Compound, Space group, System, Functional, Remark, Enthalpy of formation [eV/atom], experiment
monoclinic In2O3, "C2/m, #12", -, r²SCAN, -, -1.8, "In2O3 (bixbyite, Ia-3): formation enthalpy = -926 kJ/mol"
trigonal In2Ga4PSb5, "P3m1, #156", -, PBEsol, -, -0.1, -
tetragonal Ta4WMo, "P4/mmm, #123", -, r²SCAN, -, -0.1, -
InGaAs2, Cmmm, -, r2SCAN+D3(BJ), doubtful: it includes the strain energy of another functional's geometry, -0.3, -
hexagonal ZrPtZn, "P-62m, #189", -, PET-OMAD-S (machine-learned potential), -, -0.8, -
hexagonal CsLiMoO4, "P63, #173", -, HSE06, -, -2.2, -
trigonal Ti10Ga6C, "P-31m, #162", -, HSE06, -, -0.6, -
hexagonal Nb4AlGeC2, "P-6m2, #187", -, rev-vdW-DF2, doubtful: it includes the strain energy of another functional's geometry, -0.6, -
orthorhombic MgMn4ZnSe6, "Amm2, #38", -, r²SCAN, -, -0.9, -
monoclinic AsSeCl, "P21/m, #11", "2D form, 1 ML", rev-vdW-DF2, -, -0.4, -
tetragonal YMoO4, "I41/amd, #141", -, r2SCAN+rVV10, -, -2.8, -
tetragonal YCu4Zn2, "I4/mmm, #139", -, r²SCAN, -, -0.2, -
monoclinic FeNb2S6, "Cm, #8", -, PET-OMat-S+D3(BJ) (machine-learned potential), -, -0.9, -
monoclinic Au2Cu3Al2, "C2/m, #12", -, r2SCAN+SOC, doubtful: it includes the strain energy of another functional's geometry, -0.2, -
rhombohedral Al3GaSb3As, "R3m, #160", -, PBEsol, -, -0.2, -
orthorhombic Au6Mg5Cu3, "Amm2, #38", -, HSE06, doubtful: it includes the strain energy of another functional's geometry, -0.3, -
monoclinic Hf4Ta3MoGe4, "Pm, #6", -, BEEF-vdW, -, -0.6, -
tetragonal AgHg2AlTe4, "I-42m, #121", -, PET-MAD-S 1.6 (machine-learned potential), -, -0.3, -
hexagonal PbGe5Se6, "P-62m, #189", -, PBEsol, -, -0.1, -
hexagonal Ti3Ir2NiGa3, "P-62m, #189", -, r2SCAN+rVV10, -, -0.8, -
CaRuPb2O6, P21/c, -, r²SCAN, -, -1.6, -
hexagonal Ta5Ti, "P-6m2, #187", -, vdW-DF2, doubtful: it includes the strain energy of another functional's geometry, 0.2, -
MgZrSc5Sn, Amm2, -, LDA, -, -0.2, -
orthorhombic CaCuO2, "Cmmm, #65", -, PBEsol, -, -1.8, -